At the r2SCAN level, Sr4Co3C5 [P-1] shows a cell volume per atom of 18.0 Å3/atom.
According to r²SCAN+rVV10, Nb6PbCs2Br18 [R-3] has a cell volume per atom of 28.8 Å3/atom.
According to r2SCAN, La5Si2As [I4/mcm] has a cell volume per atom of 28.3 Å3/atom.
According to r2SCAN, LuTlP2S6 [P21] has a cell volume per atom of 23.7 Å3/atom.
At the r²SCAN+U level, CaV(CO3)2 [R-3] shows a cell volume per atom of 11.0 Å3/atom.
According to r2SCAN, CsCl-type WTa has a cell volume per atom of 16.8 Å3/atom.
According to r2SCAN, Pt6Sr2BP [R-3m] has a cell volume per atom of 17.9 Å3/atom.
At the r2SCAN level, Sr5HP3O12 apatite shows a cell volume per atom of 14.2 Å3/atom.
At the r²SCAN+rVV10 level, YLa2Sb2 [P4/mbm] shows a cell volume per atom of 31.5 Å3/atom.
At the r2SCAN level, Ru3Sc5 [P4/mmm] shows a cell volume per atom of 18.9 Å3/atom.
According to r²SCAN+U, LiMn3P3O12 [C2/c] has a cell volume per atom of 11.3 Å3/atom.
At the r2SCAN level, YAuGa [Imm2] shows a cell volume per atom of 20.6 Å3/atom.
At the r2SCAN level, Cu5Pt2Mn [Pbam] shows a cell volume per atom of 12.9 Å3/atom.
According to r2SCAN, ZrNiH3 [Cmcm] has a cell volume per atom of 7.9 Å3/atom.
According to r2SCAN, Sr4CaB3N6 [Im-3m] has a cell volume per atom of 15.7 Å3/atom.
At the r2SCAN level, RhZr2As [P21/m] shows a cell volume per atom of 18.9 Å3/atom.